Simulation summary

| Crystal | Space group | Case | Functional | Remark | Result |
|---|---|---|---|---|---|
| HfO2 | Pca21 | interstitial O next to interstitial O, in its lowest form at each charge | HSE06 hybrid DFT | not checked against measurements | lowest principal value of the elastic dipole (positive if it expands the crystal) (charge 0) 12.7 eV; middle principal value of the elastic dipole (positive if it expands the crystal) (charge 0) 13.2 eV; highest principal value of the elastic dipole (positive if it expands the crystal) (charge 0) 27.2 eV |
| hafnon (hafnium silicate) | - | O vacancy paired with a H interstitial defect, most stable geometry for each charge state | r2SCAN meta-GGA | the supercell may bias an open shell's anisotropy; not checked against measurements | lowest principal value of the elastic dipole (positive if it expands the crystal) (charge -2, Fermi level at the valence band top) -3.0 eV; middle principal value of the elastic dipole (positive if it expands the crystal) (charge -2, Fermi level at the valence band top) 3.8 eV; highest principal value of the elastic dipole (positive if it expands the crystal) (charge -2, Fermi level at the valence band top) 10.3 eV |
| baddeleyite (zirconia) | - | Zr vacancy paired with a H interstitial defect, most stable geometry for each charge state | r2SCAN meta-GGA | not checked against measurements | lowest principal value of the elastic dipole (positive if it expands the crystal) (charge -3, Fermi level at the valence band top) 1.8 eV; middle principal value of the elastic dipole (positive if it expands the crystal) (charge -3, Fermi level at the valence band top) 3.5 eV; highest principal value of the elastic dipole (positive if it expands the crystal) (charge -3, Fermi level at the valence band top) 15.6 eV |
| diamond (carbon) | - | substitutional As paired with a H interstitial defect, most stable geometry for each charge state | DD-r²SCAN | the pair may not be bound | lowest principal value of the elastic dipole (positive if it expands the crystal) (charge +1, Fermi level at the valence band top) 34.8 eV; middle principal value of the elastic dipole (positive if it expands the crystal) (charge +1, Fermi level at the valence band top) 37.2 eV; highest principal value of the elastic dipole (positive if it expands the crystal) (charge +1, Fermi level at the valence band top) 67.5 eV |
| wurtzite zinc oxide | - | Mo substitutional on Zn, most stable geometry for each charge state | DD-r²SCAN | not checked against measurements | lowest principal value of the elastic dipole (positive if it expands the crystal) (charge +2, Fermi level at the valence band top) 6.5 eV; middle principal value of the elastic dipole (positive if it expands the crystal) (charge +2, Fermi level at the valence band top) 13.5 eV; highest principal value of the elastic dipole (positive if it expands the crystal) (charge +2, Fermi level at the valence band top) 13.5 eV |
| HZO | #7 | Cr interstitial defect, ordered alloy, lowest-energy configuration along the migration path | r2SCAN meta-GGA | a rival form or path lies close; the supercell may bias an open shell's anisotropy; not checked against measurements | lowest principal value of the elastic dipole (positive if it expands the crystal) (charge +3, Fermi level at the valence band top) 15.4 eV; middle principal value of the elastic dipole (positive if it expands the crystal) (charge +3, Fermi level at the valence band top) 19.5 eV; highest principal value of the elastic dipole (positive if it expands the crystal) (charge +3, Fermi level at the valence band top) 40.2 eV |
| FeSi-type cobalt monosilicide | - | C substitutional on Si | r2SCAN meta-GGA | not checked against measurements | lowest principal value of the elastic dipole (positive if it expands the crystal) -9.0 eV; middle principal value of the elastic dipole (positive if it expands the crystal) 0.0 eV; highest principal value of the elastic dipole (positive if it expands the crystal) 0.0 eV |
| IGZO | #10 | Ga antisite on the Zn site paired with an O self-interstitial, ordered-cation model, ground-state structure for each q | DD-r²SCAN | not checked against measurements | lowest principal value of the elastic dipole (positive if it expands the crystal) (charge -1, Fermi level at the valence band top) 3.0 eV; middle principal value of the elastic dipole (positive if it expands the crystal) (charge -1, Fermi level at the valence band top) 15.8 eV; highest principal value of the elastic dipole (positive if it expands the crystal) (charge -1, Fermi level at the valence band top) 18.6 eV |
| 4H-SiC | P63mc | interstitial C, in its lowest form at each charge | HSE06 hybrid DFT | not checked against measurements | lowest principal value of the elastic dipole (positive if it expands the crystal) (charge +2, Fermi level at the valence band top) 8.6 eV; middle principal value of the elastic dipole (positive if it expands the crystal) (charge +2, Fermi level at the valence band top) 15.8 eV; highest principal value of the elastic dipole (positive if it expands the crystal) (charge +2, Fermi level at the valence band top) 23.9 eV |
| alpha-quartz SiO2 | P3221 | interstitial H next to interstitial O, in its lowest form at each charge | DD-r²SCAN | not checked against measurements | lowest principal value of the elastic dipole (positive if it expands the crystal) (charge -1, Fermi level at the valence band top) 1.2 eV; middle principal value of the elastic dipole (positive if it expands the crystal) (charge -1, Fermi level at the valence band top) 6.1 eV; highest principal value of the elastic dipole (positive if it expands the crystal) (charge -1, Fermi level at the valence band top) 7.8 eV |
| α-alumina | #167 | Ru substitutional on Al, most stable geometry for each charge state | DD-r²SCAN | not checked against measurements | lowest principal value of the elastic dipole (positive if it expands the crystal) (charge -1, Fermi level at the valence band top) 8.3 eV; middle principal value of the elastic dipole (positive if it expands the crystal) (charge -1, Fermi level at the valence band top) 17.1 eV; highest principal value of the elastic dipole (positive if it expands the crystal) (charge -1, Fermi level at the valence band top) 17.1 eV |
| wurtzite aluminum nitride | #186 | O substitutional on N paired with the N vacancy, most stable geometry for each charge state | r2SCAN meta-GGA | not checked against measurements | lowest principal value of the elastic dipole (positive if it expands the crystal) (charge -1, Fermi level at the valence band top) -2.1 eV; middle principal value of the elastic dipole (positive if it expands the crystal) (charge -1, Fermi level at the valence band top) 4.3 eV; highest principal value of the elastic dipole (positive if it expands the crystal) (charge -1, Fermi level at the valence band top) 4.4 eV |
| cubic Sc2O3 | Ia-3 | interstitial C, in the lowest form on its migration path | r2SCAN meta-GGA | a rival form or path lies close; not checked against measurements | lowest principal value of the elastic dipole (positive if it expands the crystal) (charge +4, Fermi level at the valence band top) 15.3 eV; middle principal value of the elastic dipole (positive if it expands the crystal) (charge +4, Fermi level at the valence band top) 20.1 eV; highest principal value of the elastic dipole (positive if it expands the crystal) (charge +4, Fermi level at the valence band top) 22.6 eV |
| θ-TaN | P-6m2 | Cu on Ta's site | RPBE | not checked against measurements | lowest principal value of the elastic dipole (positive if it expands the crystal) -10.6 eV; middle principal value of the elastic dipole (positive if it expands the crystal) 1.2 eV; highest principal value of the elastic dipole (positive if it expands the crystal) 1.2 eV |
| β-silicon nitride | #176 | Ta interstitial defect, most stable geometry for each charge state | HSE06 hybrid DFT | the supercell may bias an open shell's anisotropy; not checked against measurements | lowest principal value of the elastic dipole (positive if it expands the crystal) (charge 0) 0.5 eV; middle principal value of the elastic dipole (positive if it expands the crystal) (charge 0) 0.5 eV; highest principal value of the elastic dipole (positive if it expands the crystal) (charge 0) 18.8 eV |
| diamond cubic silicon | #227 | N-vacancy complex, most stable geometry for each charge state | DD-r²SCAN | - | lowest principal value of the elastic dipole (positive if it expands the crystal) (charge 0) -37.2 eV; middle principal value of the elastic dipole (positive if it expands the crystal) (charge 0) -20.9 eV; highest principal value of the elastic dipole (positive if it expands the crystal) (charge 0) -3.0 eV |